Formula; Space group; Case; Functional; Remark; Result
acidic Si–O hydrolysis (cluster: Si(CH3)(OH)2-OSiH3, model for: low-k SiCOH, etchant: aq. H3O⁺); -; without additional explicit water molecules, etchant 1 mol L⁻¹, associative route; r²SCAN-D4/SMD//B3LYP-D4; "this method missed its lab check; with so few waters the barrier may be far off"; "free energy of activation ΔG_act (25 °C, max. rise from reactants or any prior minimum) 80.4 kJ mol⁻¹; log10 of the Eyring rate constant per bond (s⁻¹) at 25 °C and 1 M etchant -1.3"
InGaZnO4 in the amorphous state; -; "O atom (bonded to 1 Ga and 3 Zn; 3.66 Å from the defect) at an O vacancy with one H 4.2 Å away (charge -1; as H on metal; the missing O was bonded to 2 In, 1 Ga and 1 Zn; the metals nearest to the vacant site are In at 1.6 Å, In at 2.0 Å, Zn at 2.2 Å, Ga at 3.3 Å and Ga at 3.4 Å)"; HSE06 on r²SCAN geometries; "such values missed their lab check; a learned potential made the glass; metals trap two of the electrons, and in HSE06 such forms are almost never as stable as charge +1"; ¹⁷O quadrupolar coupling constant C_Q -3.74 MHz
beta-Si3N4 (0001) (clean surface); -; "surface Si atom (bonded to 3 N, and to O of the adsorbate; 0.3 Å below the adsorbate-free surface's top heavy atom; Si-N 1.70 to 1.76 Å, Si-adsorbate O 1.77 Å) beside intact adsorbed CO2, 0.67 nm⁻² coverage"; PBEsol ΔSCF on r²SCAN+rVV10 geometries; "its lab check passed, but had no case like this; the surface is metastable, as it has a lower form"; "Si 2p3/2 core-level binding energy (CLBE, from the surface's pre-adsorption vacuum level, aligned to one measured peak) 108.44 eV; binding energy offset of the silicon 2p3/2 photoemission peak from the substrate's own peak 1.71 eV"
periodic (111) heterostructure of alternating B1-phase MgO and BeO layers; -; period of 4 + 2 cation planes, relaxed to zero stress, P21/m, pseudocubic frame with a ≤ b ≤ c; PBEsol on r²SCAN+rVV10 geometries; not checked against measurements; "average Born effective charge of Mg along the a axis 1.94 e; average Mg Born charge Z* parallel to b 1.94 e; ⟨Z*cc⟩ of Mg 1.96 e; average Born effective charge of Be along the a axis 1.91 e; average Be Born charge Z* parallel to b 1.91 e; ⟨Z*cc⟩ of Be 1.58 e"
amorphous hydrogenated silicon-rich nitride (SiN:H) with 13 atomic percent hydrogen (simulation cell Si52N56H16); -; one N2 molecule; r²SCAN on r²SCAN+rVV10 geometries; "not checked against measurements; the glass is a bond-switching model; for the intact gas, which may also react with the glass; may be too low, as a cell with no path isn't counted; in some cells the gas reacts beyond the saddle, or the gas is partly an ion, which semilocal DFT favours"; "median Ea for permeation (highest transition state on the easiest route through the glass vs. the free gas, n = 3 cells) 4.62 eV; median diffusion activation energy ED (3 cells, maximum along the most favourable pathway through the glass, measured from the most stable site) 4.50 eV"
an O vacancy with added 2 F near the interface of orthorhombic Hf0.5Zr0.5O2(100) on amorphous Al2O3; -; 0.0 Å into the amorphous Al2O3 from interface 1; r2SCAN; "one site in one model; one charge is only metastable; the glass itself may hold the carrier; the same calculation in HSE06 missed its lab check"; "trap level Et(0/-1) referenced to EV of orthorhombic Hf0.5Zr0.5O2 4.55 eV; trap level Et(0/-2) referenced to EV of orthorhombic Hf0.5Zr0.5O2 4.52 eV; trap level Et(-1/-2) referenced to EV of orthorhombic Hf0.5Zr0.5O2 4.50 eV"
InSb (F-43m) with Zn on 6.25% of the In sites (9.0×10²⁰ cm⁻³); -; periodic array of neutral dopants, at the undoped r2SCAN+rVV10 lattice, no spin-orbit coupling; HSE06 on r²SCAN geometries; not checked against measurements; hole–dopant scattering potential (rms matrix element × cell volume) for states 0.68 Å⁻¹ apart and 0.27 eV from the band edge 37 eV Å³
monoclinic zirconia; -; (Nb(Zr)–Mg(Zr)) defect complex, charge -2, spin 1/2, about C1 symmetry, nucleus: O with 1 Zr at 1.98 Å, 1 Nb at 1.99 Å and 1 Mg at 2.16 Å, 1.99 Å from the atom with the most spin; PBEsol on HSE06 geometries; the sign means little, as η is near 1; CQ(¹⁷O) -1.35 MHz
reaction Mo(N(CH3)2)3(NH2)* + H* → Mo(N(CH3)2)2(NH2)* + HN(CH3)2* on Mo/N-terminated β-Mo2N(001); -; -; r²SCAN+rVV10//rev-vdW-DF2; this method puts whole depositions too far uphill; reaction energy relative to isolated adsorbed species, without coadsorbate interactions -0.04 eV
gas-phase addition of H2O to W((CH3)3CN)2(N(CH3)2)2 giving W((CH3)3CNH)((CH3)3CN)(N(CH3)2)2(OH); -; -; PBE0-D3(BJ)//ωB97X-D3(BJ); not checked against measurements; activation enthalpy at 298 K relative to the separated reactants on the singlet surface 28.7 kJ mol⁻¹
bare rutile SnO2(110); -; "surface O atom (bonded to 2 Sn, and to Si of the adsorbate; level with the adsorbate-free surface's top heavy atom) beside reacted SiMe3Cl (split into C3H9Si (on O) and Cl (on Sn)), coverage 0.78 per nm²"; HSE06 ΔSCF on r²SCAN+rVV10 geometries; "its lab check passed, but had no case like this; other products may be lower"; "O 1s core-level binding energy (CLBE, from the surface's pre-adsorption vacuum level, aligned to one measured peak) 537.49 eV; binding energy offset of the oxygen 1s photoemission peak from the substrate's own peak 0.48 eV"
amorphous 1:3:2 indium-gallium-zinc oxide; -; "O atom (bonded to 1 In, 1 Ga and 1 Zn; to 1 In, 2 Ga and 1 Zn without the defect; 3.93 Å from the defect) at interstitial H (charge +1; as a hydroxyl; nearest metals Ga at 2.4 Å, Zn at 2.6 Å, Ga at 2.7 Å, Ga at 2.9 Å and Zn at 3.0 Å)"; r2SCAN; "not checked against measurements; a learned potential made the glass; without the cell's charged background, about 0.2 eV higher per unit of positive charge; with the core hole its sign may differ"; "initial-state O 1s core-level shift (CLS) from the mean O binding energy in the defect-free film -0.66 eV; initial-state ΔBE(O 1s) vs. the same atom without the defect -0.21 eV"
orthorhombic hafnium oxide (HfO2); Pca21; (Ta(Hf)–Si(Hf)) defect complex, charge -2, spin 1/2, about C1 symmetry, nucleus: Hf with 7 O at 2.03 to 2.25 Å, 3.48 Å from the atom with the most spin; r²SCAN on HSE06 geometries; the electron may be partly the host's own; local spin population from Voronoi analysis 0.003 electrons
Ru; Fm-3m; in shear on (111) along [-1-12], other stresses relaxed; r2SCAN; -; "separation of the neighboring ruthenium atoms pulled apart most when sheared to 0% strain 2.676 Å; separation of the neighboring ruthenium atoms pulled apart most when sheared to 1.4% strain 2.685 Å; separation of the neighboring ruthenium atoms pulled apart most when sheared to 3.5% strain 2.698 Å; separation of the neighboring ruthenium atoms pulled apart most when sheared to 7% strain 2.725 Å"
aqueous oxidation of the Si-Si bond of SiH2(NH2)-SiH3 (a cluster model of silicon-rich nitride) by HO2⁻; -; stepwise oxidation mechanism, 3 additional explicit waters, etchant concentration 1 mol/L; LC-ωPBE-D3(BJ)/SMD//B3LYP-D4; "this method missed its lab check; probably overstates the barrier, as another protonated group would leave first"; "ΔG‡(25 °C, largest rise from reactants or any earlier minimum, incl. off-path) 70.6 kJ mol⁻¹; log10 of the Eyring rate constant per bond (s⁻¹) at 25 °C and 1 M etchant 0.4"
the gas-phase dissociative electron attachment e⁻ + AlMe2(NC4H8) → AlMe(NC4H8)⁻ + CH3; -; ligand: pyrrolidino; ωB97M-V//ωB97X-D3(BJ); not checked against measurements; thermochemical threshold at 0 K 2.60 eV
gas-phase addition pathway from MoO2Br2 + HF to MoO(OH)Br2F; -; -; PBE0-D3(BJ)//ωB97X-D3(BJ); not checked against measurements; enthalpy change from reactants to products at 298 K -9.7 kJ mol⁻¹
ordered Hf0.5Zr0.5O2; Pc; (La(Zr)–Al(Hf)) defect complex, polar orthorhombic phase, Hf and Zr in alternate (001) planes, charge -1, spin 1/2, about C1 symmetry, nucleus: Hf with 7 O at 2.02 to 2.35 Å, 3.65 Å from the atom with the most spin; HSE06; "this charge is never the stable one; the isotropic part lacks core polarization"; "¹⁷⁷Hf A-tensor eigenvalue of smallest magnitude -3.27 MHz; ¹⁷⁷Hf A-tensor eigenvalue of intermediate magnitude -6.48 MHz; ¹⁷⁷Hf principal hyperfine coupling constant (largest in magnitude) -6.94 MHz"
amorphous 4:1:1 indium-gallium-zinc oxide; -; "O atom (bonded to 4 In; 3.53 Å from the defect) at an O vacancy holding one H (charge +1; as H on metal; the missing O was bonded to 4 In; nearest metals In at 2.1 Å, In at 2.2 Å, In at 2.3 Å, In at 2.8 Å and In at 3.8 Å)"; LAK on r²SCAN geometries; "such values missed their lab check; a learned potential made the glass"; ¹⁷O quadrupolar coupling constant C_Q -2.81 MHz
amorphous 5:1:6 indium-gallium-zinc oxide; -; "O atom (bonded to 4 In; 3.27 Å from the defect) at an O vacancy holding one H (charge -1; as H on metal; the missing O was bonded to 4 In; nearest metals In at 1.5 Å, In at 2.1 Å, In at 2.2 Å, In at 2.5 Å and Zn at 3.7 Å)"; HSE06 on r²SCAN geometries; "such values missed their lab check; a learned potential made the glass; it may ionize in a larger cell; metals trap two of the electrons, and in HSE06 such forms are almost never as stable as charge +1"; ¹⁷O quadrupolar coupling constant C_Q 2.34 MHz
intermediate (IM) on the aqueous-phase pathway for Al–N bond breaking by HCl in the Al(OH)2(H2O)-NH2 cluster model of AlN; -; "3 further explicit waters, etchant at 1 mol/L, its parts already together, a path on which the metal first binds the new group; at this point: with the bond whole and a new group other than water on the metal"; ωB97M-V/SMD//B3LYP-D4; -; "Al-N Wiberg bond order (bond to the leaving group) 0.36; charge of the central Al in Knizia's intrinsic atomic orbital scheme 1.35 e; leaving N atom charge (IAO) -0.80 e; Al-Cl Wiberg bond order (new bond) 0.69"
zinc-blende gallium phosphide; F-43m; Ni(i) diffusion, path: the lowest for long-range travel, charge 0; r2SCAN; not checked against measurements; "diffusion barrier 0.66 eV; volume of migration, defined as +∂Em/∂p -1.2 Å3; biaxial strain sensitivity of the activation energy for migration, (001) plane, tension positive, signed minimum over orientations 5 meV/%; dE_m/dε for in-plane biaxial strain, (001) plane (ε > 0 in tension, max. over orientations) 12 meV/%; lower limit over orientations of the slope of hopping barrier versus tensile strain, uniaxial loading along [110] -14 meV/%; maximum strain derivative of the migration barrier over orientations, uniaxial stress along [110] (tensile strain positive) 25 meV/%"
amorphous SiO2 with 4.1 OH/nm²; -; "band of the torsion of CH3 bonded to C (mixed with the Hf-N stretch of N bonded to two C and Hf; one mode per cell) at the reacting site before the step (O)2Hf(NEtMe)2* + H2O → (O)2Hf(NEtMe)(OH)* + HNEtMe (earlier: Hf(NEtMe)4 binds at O-H and loses NEtMe as HNEtMe, then the grafted group loses NEtMe as HNEtMe to another O-H), cell area 1.5 nm²"; rev-vdW-DF2; "not checked against measurements; one small patch, and a learned potential made the glass; less sure, as it couples to atoms that were held"; surface-normal component of the infrared intensity per cell 0.5 km/mol
β-gallium oxide; C2/m; Au(Ga) center, charge -1, spin 1/2, on the Ga site with 6 O at a mean 2.00 Å, about C1 symmetry, nucleus: Au with 5 O at 2.09 to 2.42 Å, part of the defect and with the most spin; HSE06; -; "local spin population from Voronoi analysis 0.584 electrons; Ns↑ − Ns↓ in the atom's PAW sphere -0.014 electrons; l = 1 component of the spin population in the atom's PAW sphere -0.006 electrons; d contribution to the site's PAW-sphere spin magnetisation 0.602 electrons"
amorphous SiC:H dielectric whose H atomic fraction is 42% (represented by Si40C44H60); -; reaction Si-C + H2S → Si-SH + H-C of one molecule with one Si-C bond, one typical bond, r(Si–C) = 1.86 Å, CN(attacked Si) = 1 H + 3 C, CN(leaving C) = 4 Si, θ at C = 95°, 104°, 109° relative to the bond; transition-state theory on r²SCAN+rVV10; "not checked against measurements; the glass is a bond-switching model; no tunnelling or back reaction"; "log₁₀(k0/s⁻¹) at 25 °C, with the zero-point term absorbed into the prefactor k0 14.6; common logarithm of the rate constant in s⁻¹ at T = 400 °C, given a molecule neighboring the bond -7.1; log10 of the reaction rate per bond in s⁻¹ at 400 °C, in equilibrium with the gas at 1 bar -19.6; log₁₀(k0/s⁻¹) at 400 °C, with the zero-point term absorbed into the prefactor k0 13.6; common logarithm of the rate constant in s⁻¹ at T = 900 °C, given a molecule neighboring the bond 1.5; log10 of the reaction rate per bond in s⁻¹ at 900 °C, in equilibrium with the gas at 1 bar -9.0"
Li at the Cu(111)/TiN(111) coincidence interface with N-terminated TiN; -; A = 0.66 nm² per solute, coincidence lattice of 4:3 surface meshes, azimuthal rotation 30°, TiN strained by -2.4% and -2.4%; r2SCAN; "this method missed its lab check; an idealized interface, with no sites tried inside the TiN"; "change in Griffith work of interfacial separation per solute atom (Rice-Wang, negative if embrittling), solute on the copper fracture surface 0.32 eV; ΔW_sep per unit area, solute staying with the Cu slab on separation 0.08 J/m^2"
SrF2(111) facet; -; ligand transfer F* + AlCl(CH3)2 → CH3* + AlFCl(CH3), which hands CH3 to a top Sr atom (originally bonded to 7 F), 1.29 nm² surface cell; RPBE//r²SCAN+rVV10; "r2SCAN+rVV10 missed its lab check on barriers; a higher saddle may lie on the way"; "intrinsic barrier from the adsorbed state 2.35 eV; transition state energy with respect to the separated reactants 1.56 eV; Ea,rev (from the adsorbed products) 1.23 eV; overall activation energy with desorption included, taken as the largest climb from any state to a later one 2.35 eV"
doubly H-occupied O vacancy in amorphous indium gallium oxide (In/Ga = 1/5); -; EF = CBM, chemical-potential references ½O2, ½H2; HISS; "a learned potential made the glass; not checked against measurements"; standard deviation of the formation energy over sites, charge state +2 0.50 eV
cubic tantalum (Ta); Im-3m; substitutional Re on the Ta site at the 1/2⟨111⟩ edge dislocation, b = 1/2⟨111⟩, ξ ∥ ⟨112⟩, (110) glide plane, defect repeated periodically every 8.0 Å along the line; RPBE on PBEsol geometries; the same calculation in r2SCAN missed its lab check; binding energy to the dislocation (positive = attractive) 0.11 eV
amorphous In-Ga-Zn oxide (In:Ga:Zn = 1:2:1); -; "Zn atom (neighbours O at 2.01, 2.02, 2.03 and 2.07 Å; nearest metal Ga at 2.73 Å; 2.53 Å from the defect) at an O vacancy holding one H (charge 0; as H on metal; the missing O was bonded to 2 Ga and 1 Zn; nearest metals Ga at 1.7 Å, Ga at 1.9 Å, Zn at 2.6 Å, Ga at 3.0 Å and Ga at 3.2 Å)"; r2SCAN; "a learned potential made the glass; it may ionize in a larger cell; this form is never the stable one in HSE06"; "Ns↑ − Ns↓ in the atom's PAW sphere 0.019 electrons; p contribution to the atom's net spin in its projector augmented-wave (PAW) sphere 0.020 electrons; net spin of d character in the atom's projector augmented-wave sphere 0.018 electrons"
amorphous 3:1:1 indium-gallium-zinc oxide; -; "O atom (bonded to 2 In and 1 Zn; 2.59 Å from the defect) at interstitial H (charge -1; as a hydroxyl; nearest metals Zn at 2.5 Å, In at 2.6 Å, In at 2.6 Å, Ga at 2.6 Å and In at 2.9 Å)"; r2SCAN; "not checked against measurements; a learned potential made the glass; metals trap two of the electrons, and in HSE06 such forms are almost never as stable as charge +1; includes a lasting rearrangement of the glass; without the cell's charged background, about 0.2 eV higher per unit of positive charge; with the core hole its sign may differ"; "initial-state O 1s core-level shift (CLS) from the mean O binding energy in the defect-free film -0.46 eV; initial-state ΔBE(O 1s) vs. the same atom without the defect 0.14 eV"
wurtzite AlN; P63mc; Y on Al's site next to interstitial N, charge 0, spin 1/2, about Cs symmetry, nucleus: Al with 4 N at 1.79 to 1.88 Å, 1.79 Å from the atom with the most spin, mean of 2 alike; HSE06; the isotropic part lacks core polarization; "²⁷Al principal hyperfine constant Aii (smallest in magnitude) 21.9 MHz; ²⁷Al principal hyperfine constant Aii (middle in magnitude) 22.8 MHz; largest-magnitude principal value of the ²⁷Al hyperfine tensor 42.1 MHz"